Calculated properties

MgNiIn (space group Pnma), (010) surface, 4.3 Å film by DFT-r2SCAN -> mean nearest-neighbour distance 2.474 Å, vertical distance between the film's topmost and bottommost nuclei 2.498 Å, minimum distance between any two atoms 2.327 Å
NiAl5 (space group P-3m1), (10-10) surface, 9.8 Å film by DFT-r2SCAN -> mean nearest-neighbour distance 2.561 Å, vertical distance between the film's topmost and bottommost nuclei 9.410 Å, minimum distance between any two atoms 2.349 Å
CaGe2P2 (space group R-3m, no. 166), ultrathin sheet, 2L by r2SCAN+rVV10 -> mean nearest-neighbour distance 2.564 Å, separation of the outermost nuclei along the surface normal 14.43 Å, average interlayer spacing 8.204 Å
Au6Cu5In (space group P2/m), (001) surface, 13.3 Å film by DFT-r2SCAN -> mean nearest-neighbour distance 2.666 Å, vertical distance between the film's topmost and bottommost nuclei 11.29 Å, minimum distance between any two atoms 2.637 Å
BeCsF3(1 0 0) slab (space group P2_12_12_1, no. 19), 4.8 Å thick by DFT-PBEsol -> mean nearest-neighbour distance 1.797 Å, vertical distance between the film's topmost and bottommost nuclei 2.489 Å, minimum distance between any two atoms 1.498 Å
Al2GaP2Sb(0 1 0) slab (space group Cm, no. 8), 10.0 Å thick by DFT-HSE06 -> mean nearest-neighbour distance 2.395 Å, vertical distance between the film's topmost and bottommost nuclei 8.931 Å, minimum distance between any two atoms 2.312 Å
TlOsOCl4 (space group C2/m, no. 12), ultrathin sheet, 1-layer by r2SCAN+rVV10 -> mean nearest-neighbour distance 2.316 Å, separation of the outermost nuclei along the surface normal 3.277 Å, a 3.677 Å, lattice constant b 7.266 Å
Y4InSe3 (space group I4/mmm), (100) surface, 8.7 Å film by DFT-r2SCAN -> mean nearest-neighbour distance 2.872 Å, vertical distance between the film's topmost and bottommost nuclei 6.349 Å, minimum distance between any two atoms 2.766 Å